Simulation summary

1. Gd3FeAlS7 [P6_3, No. 173]: r²SCAN and HSE06 (remark: signs depend on the cell's orientation) piezoelectric strain coefficient d14 -0.5 pC/N, piezoelectric strain coefficient d15 3.0 pC/N, piezoelectric strain coefficient d31 4.5 pC/N, piezoelectric strain coefficient d33 -14.4 pC/N
2. SrGe3Se4 [Pm, No. 6]: r²SCAN+rVV10 and r²SCAN (remark: signs depend on the cell's orientation) piezoelectric strain coefficient d31 16.7 pC/N, piezoelectric strain coefficient d32 -7.3 pC/N, piezoelectric strain coefficient d33 -13.7 pC/N, piezoelectric strain coefficient d35 -4.2 pC/N
3. CsSiB3O7 [Pna2_1, No. 33]: r2SCAN (remark: signs depend on the cell's orientation) piezoelectric strain coefficient d15 -5.3 pC/N, piezoelectric strain coefficient d24 -0.8 pC/N, piezoelectric strain coefficient d31 -0.6 pC/N, piezoelectric strain coefficient d32 -0.3 pC/N, piezoelectric strain coefficient d33 1.1 pC/N
4. Ag2ZnSnTeS3 [Cm]: r²SCAN+rVV10 and r²SCAN (remark: signs depend on the cell's orientation) piezoelectric strain coefficient d11 1.2 pC/N, piezoelectric strain coefficient d12 0.4 pC/N, piezoelectric strain coefficient d13 -1.5 pC/N, piezoelectric strain coefficient d15 10.6 pC/N, piezoelectric strain coefficient d24 -9.6 pC/N, piezoelectric strain coefficient d26 -2.4 pC/N
5. Sc2Ti4O9 [Cc, No. 9]: r²SCAN+U and HSE06 (remark: signs depend on the cell's orientation) piezoelectric strain coefficient d11 1.2 pC/N, piezoelectric strain coefficient d12 0.3 pC/N, piezoelectric strain coefficient d13 -0.5 pC/N, piezoelectric strain coefficient d15 4.6 pC/N, piezoelectric strain coefficient d24 -1.7 pC/N, piezoelectric strain coefficient d26 0.7 pC/N
6. AuF4 [Fdd2, No. 43]: r²SCAN and HSE06 (remark: signs depend on the cell's orientation) piezoelectric strain coefficient d15 4.2 pC/N, piezoelectric strain coefficient d24 3.9 pC/N, piezoelectric strain coefficient d31 -0.8 pC/N, piezoelectric strain coefficient d32 -0.6 pC/N, piezoelectric strain coefficient d33 -4.3 pC/N
7. CdZnSi2P4 [I-4]: r2SCAN (remark: signs depend on the cell's orientation) piezoelectric strain coefficient d14 1.1 pC/N, piezoelectric strain coefficient d15 0.2 pC/N, piezoelectric strain coefficient d31 0.0 pC/N, piezoelectric strain coefficient d36 -1.1 pC/N
8. ZnO [P63mc]: r2SCAN (remark: signs depend on the cell's orientation) piezoelectric strain coefficient d15 -13.7 pC/N, piezoelectric strain coefficient d31 -4.6 pC/N, piezoelectric strain coefficient d33 9.2 pC/N